According to AM05, orthorhombic TiTaW6 in Pmmm (biaxial ε_∥ = +0.8%, (001) plane) has a DOS near E_F (about ±0.2 eV) of 0.520 states/eV per atom.
According to GGA-PBEsol, Mn2FeCo in P4mm (-1.5% biaxial strain in the (110) plane) has a DOS near E_F (about ±0.2 eV) of 1.052 states/eV per atom, an average band velocity magnitude at E_F of 1.823 10⁵ m/s, a DOS spin polarization near E_F of 53.08 % and a largest on-site spin moment of 2.529 μB.
According to WC, orthorhombic Hf3Zr in Pmm2 (biaxial ε_∥ = -1.2%, (010) plane) has a DOS near E_F (about ±0.2 eV) of 0.851 states/eV per atom and an average band velocity magnitude at E_F of 3.130 10⁵ m/s.
According to GGA-PBE, Cd3N in P6322 has a DOS near E_F (about ±0.2 eV) of 0.337 states/eV per atom.
At the r²SCAN level, tetragonal Al2MnNi in P4/mmm shows a DOS near E_F (about ±0.2 eV) of 0.472 states/eV per atom, an average band velocity magnitude at E_F of 4.719 10⁵ m/s, a DOS spin polarization near E_F of 8.00 % and a largest on-site spin moment of 2.873 μB.
At the LDA level, orthorhombic Fe3CoB2 in Fmm2 (biaxial ε_∥ = -1.6%, (010) plane) shows a DOS near E_F (about ±0.2 eV) of 0.820 states/eV per atom, a DOS spin polarization near E_F of -1.44 %, a largest on-site spin moment of 1.611 μB, a strain energy E_s of 7.452 meV atom⁻¹ and an average of the two in-plane principal stresses (tension taken as positive) of -9.028 GPa.
At the GGA-PBEsol level, a sheet of Nb3Se4S2 shows a DOS near E_F (about ±0.2 eV) of 0.604 states/eV per atom.
According to GGA-PBE, tetragonal SRO in I4/mcm (biaxial ε_∥ = +2.4%, (001) plane) has a DOS near E_F (about ±0.2 eV) of 0.541 states/eV per atom, a DOS spin polarization near E_F of -29.01 %, a largest on-site spin moment of 1.255 μB, a strain energy E_s of 11.46 meV atom⁻¹ and an average of the two in-plane principal stresses (tension taken as positive) of 6.130 GPa. Experimentally, unstrained SrRuO3 (perovskite, Pnma) has an ordered moment of 1.4 μB (for Ru, neutron diffraction).
According to GGA-PBEsol, orthorhombic LaZn2Si2 in Imm2 (fixed SrZn2Si2 cell) has a DOS near E_F (about ±0.2 eV) of 0.373 states/eV per atom.
At the rSCAN level, trigonal TiNb2MoN4 in P3m1 shows a DOS near E_F (about ±0.2 eV) of 0.363 states/eV per atom.
At the GGA-PBE level, tetragonal Ta2Mo2CN3 in P4/mmm (at a pressure of 8 GPa) shows a DOS near E_F (about ±0.2 eV) of 0.607 states/eV per atom.
At the GGA-PBEsol level, trigonal Ba2TiVS6 in P-3m1 (-0.75% strain applied along the [11-20] axis) (remark: doubtful) shows a DOS near E_F (about ±0.2 eV) of 0.334 states/eV per atom.
According to GGA-PBE, orthorhombic Ba2CdGeO5 in Pmm2 (at a pressure of 6 GPa) has a DOS near E_F (about ±0.2 eV) of 0.157 states/eV per atom.
At the r2SCAN+rVV10 level, cubic Ag2CoSb in Fm-3m (fixed Ag2CoAl cell) shows a DOS near E_F (about ±0.2 eV) of 0.730 states/eV per atom, an average band velocity magnitude at E_F of 3.039 10⁵ m/s and a DOS spin polarization near E_F of -74.29 %.
According to LAK, orthorhombic YNiC2 in Amm2 (biaxial ε_∥ = -3%, (001) plane) has a DOS near E_F (about ±0.2 eV) of 0.317 states/eV per atom, an average band velocity magnitude at E_F of 3.592 10⁵ m/s, a strain energy E_s of 22.00 meV atom⁻¹ and an average of the two in-plane principal stresses (tension taken as positive) of -9.857 GPa.
At the GGA-PBE level, orthorhombic Pb4Bi2PN in Amm2 shows a DOS near E_F (about ±0.2 eV) of 0.521 states/eV per atom.
According to PW91, cubic tin telluride in Fm-3m (fixed GeTe cell) (remark: doubtful) has a DOS near E_F (about ±0.2 eV) of 0.110 states/eV per atom.
At the revPBE level, tetragonal Hf2Si2PI in P4mm (remark: doubtful) shows a DOS near E_F (about ±0.2 eV) of 0.244 states/eV per atom.
At the LDA level, In2F in P-3m1 shows a DOS near E_F (about ±0.2 eV) of 0.323 states/eV per atom and an average band velocity magnitude at E_F of 9.536 10⁵ m/s.
According to RPBE, rhombohedral TiTaCSi in R3m has a DOS near E_F (about ±0.2 eV) of 0.585 states/eV per atom and an average band velocity magnitude at E_F of 4.383 10⁵ m/s.
According to GGA-PBEsol, rhombohedral CaRu2ZrO6 in R32 (at a pressure of 10 GPa) has a DOS near E_F (about ±0.2 eV) of 0.577 states/eV per atom, a DOS spin polarization near E_F of -30.42 % and a largest on-site spin moment of 0.476 μB.
According to GGA-PBE, Be in P42/mnm has a DOS near E_F (about ±0.2 eV) of 0.092 states/eV per atom and a structural energy difference ΔE relative to the bcc phase of -51.46 meV atom⁻¹.
According to LDA, cubic Ni2InSb in Fm-3m (at a pressure of 8 GPa) has a DOS near E_F (about ±0.2 eV) of 0.485 states/eV per atom and an average band velocity magnitude at E_F of 4.826 10⁵ m/s.
At the GGA-PBEsol level, Ti6GaAs in P-6m2 shows a DOS near E_F (about ±0.2 eV) of 0.898 states/eV per atom.